DFT results

| Crystal | Space group | Functional | Remark | ΔH$_{mix}$ relative to Zr$_5$IrGa$_2$ (I4/mmm) and V$_5$IrGa$_2$ (I4/mmm) [meV/atom] |
|---|---|---|---|---|
| ZrV$_4$IrGa$_2$ | I4/mmm | r2SCAN+rVV10 | doubtful: it includes the strain energy of another functional's geometry | 105.7 |